{"compound": "Ag₃Cd₄Ti₂V₇", "space_group": "P4/mmm", "method": "DFT-PBEsol", "calculated density [g/cm3]": 8.08, "energy above the convex hull of competing phases [meV per atom]": 15, "density of states at the Fermi energy [per eV per atom]": 1.09}
{"compound": "NaSb", "space_group": "Pnma", "method": "DFT-r2SCAN", "calculated density [g/cm3]": 4.12, "energy above the convex hull of competing phases [meV per atom]": 50, "atomisation energy per atom [eV/atom]": 2.22, "density of states at the Fermi energy [per eV per atom]": 0.27, "expt.": "NaSb (monoclinic, P21/c): density = 4.03 g/cm³ (calculated density)"}
{"compound": "NiO₂₁Pb₆SbSi₆Tl", "space_group": "R3̄", "method": "DFT-r2SCAN", "calculated density [g/cm3]": 6.58, "energy above the convex hull of competing phases [meV per atom]": 37, "atomisation energy per atom [eV/atom]": 5.30}
{"compound": "Pb3SbTe2", "space_group": "Immm", "method": "r2SCAN+rVV10", "calculated density [g/cm3]": 8.36, "energy above the convex hull of competing phases [meV per atom]": 68, "atomisation energy per atom [eV/atom]": 3.12, "density of states at the Fermi energy [per eV per atom]": 0.52}
{"compound": "Na5Cd12In12", "space_group": "P-6m2", "method": "DFT-r2SCAN", "calculated density [g/cm3]": 6.02, "energy above the convex hull of competing phases [meV per atom]": 98, "atomisation energy per atom [eV/atom]": 1.65, "density of states at the Fermi energy [per eV per atom]": 0.36}
{"compound": "GdO₆Y₃", "space_group": "Ia3̄", "method": "DFT-r2SCAN", "calculated density [g/cm3]": 5.70, "energy above the convex hull of competing phases [meV per atom]": 4, "atomisation energy per atom [eV/atom]": 7.17}
{"compound": "iron diantimonide", "space_group": "Pnnm", "method": "DFT-r2SCAN", "calculated density [g/cm3]": 7.84, "energy above the convex hull of competing phases [meV per atom]": 72, "atomisation energy per atom [eV/atom]": 3.18, "density of states at the Fermi energy [per eV per atom]": 0.20, "expt.": "density = 8.27 g/cm³ (seinajokite, marcasite type)"}
{"compound": "dolomite CaMg(CO3)2", "space_group": "R-3", "method": "DFT-r2SCAN", "calculated density [g/cm3]": 2.88, "energy above the convex hull of competing phases [meV per atom]": -6, "atomisation energy per atom [eV/atom]": 5.93, "expt.": "density = 2.84 g/cm³ (dolomite, 298 K, approximate)"}
{"compound": "H₉Li₂Ni₆Rh", "space_group": "P3̄m1", "method": "DFT-r2SCAN", "calculated density [g/cm3]": 6.55, "energy above the convex hull of competing phases [meV per atom]": 100, "atomisation energy per atom [eV/atom]": 3.29, "density of states at the Fermi energy [per eV per atom]": 0.36}
{"compound": "CuSiY", "space_group": "P6₃/mmc", "method": "DFT-r2SCAN", "calculated density [g/cm3]": 5.37, "energy above the convex hull of competing phases [meV per atom]": -67, "atomisation energy per atom [eV/atom]": 4.97, "density of states at the Fermi energy [per eV per atom]": 0.41}
{"compound": "rhombohedral double perovskite Ba₂BiO₆Sb", "method": "DFT-r2SCAN", "calculated density [g/cm3]": 7.41, "energy above the convex hull of competing phases [meV per atom]": -42, "atomisation energy per atom [eV/atom]": 4.83}
{"compound": "ZrTiSi", "space_group": "P-62m", "method": "DFT-r2SCAN", "calculated density [g/cm3]": 5.26, "energy above the convex hull of competing phases [meV per atom]": -47, "atomisation energy per atom [eV/atom]": 5.86, "density of states at the Fermi energy [per eV per atom]": 0.52}
{"compound": "magnesium selenite", "space_group": "Pnma", "method": "r2SCAN+rVV10", "calculated density [g/cm3]": 4.48, "energy above the convex hull of competing phases [meV per atom]": 17, "atomisation energy per atom [eV/atom]": 4.43}
{"compound": "BrF₂IO₂Sn₄", "space_group": "Pmna", "method": "MS2", "calculated density [g/cm3]": 5.87}
{"compound": "MgAu2GeTe4", "space_group": "I-42m", "method": "DFT-r2SCAN", "calculated density [g/cm3]": 6.62, "atomisation energy per atom [eV/atom]": 2.94, "density of states at the Fermi energy [per eV per atom]": 0.015}
{"compound": "AuKTe", "space_group": "P6₃/mmc", "method": "DFT-HSE06", "calculated density [g/cm3]": 6.30, "energy above the convex hull of competing phases [meV per atom]": -40}
{"compound": "H₆Th₂Y", "space_group": "Immm", "method": "DFT-r2SCAN", "calculated density [g/cm3]": 7.89, "energy above the convex hull of competing phases [meV per atom]": 3, "atomisation energy per atom [eV/atom]": 3.98, "density of states at the Fermi energy [per eV per atom]": 0.18}
{"compound": "BaGa₂Sb₂", "space_group": "Pnma", "method": "HSE06+D3", "calculated density [g/cm3]": 5.80, "energy above the convex hull of competing phases [meV per atom]": 97, "expt.": "BaGa2Sb2 (orthorhombic, Pnma): density = 5.95 g/cm³ (calculated from X-ray cell)"}
{"compound": "zinc titanium nitride", "space_group": "P3m1", "method": "DFT-r2SCAN", "calculated density [g/cm3]": 5.54, "atomisation energy per atom [eV/atom]": 4.95}
{"compound": "Al₂C₄N₈NaTl", "space_group": "P2₁2₁2", "method": "DFT-r2SCAN", "calculated density [g/cm3]": 3.84, "energy above the convex hull of competing phases [meV per atom]": 69, "atomisation energy per atom [eV/atom]": 5.39}
{"compound": "FK₂Na₅", "space_group": "P3̄m1", "method": "DFT-r2SCAN", "calculated density [g/cm3]": 1.21, "atomisation energy per atom [eV/atom]": 1.68, "density of states at the Fermi energy [per eV per atom]": 0.399}
{"compound": "AsSn₂Te", "space_group": "R3̄m", "method": "r2SCAN+rVV10", "calculated density [g/cm3]": 6.74, "atomisation energy per atom [eV/atom]": 3.28, "density of states at the Fermi energy [per eV per atom]": 0.545}
{"compound": "AlGe₃O₈", "space_group": "Immm", "method": "DFT-r2SCAN", "calculated density [g/cm3]": 5.54, "energy above the convex hull of competing phases [meV per atom]": 80, "atomisation energy per atom [eV/atom]": 5.11, "density of states at the Fermi energy [per eV per atom]": 0.32}
{"compound": "Ag₂AlBTe₄", "space_group": "I4̄", "method": "DFT-r2SCAN", "calculated density [g/cm3]": 5.77, "energy above the convex hull of competing phases [meV per atom]": 99, "atomisation energy per atom [eV/atom]": 3.21}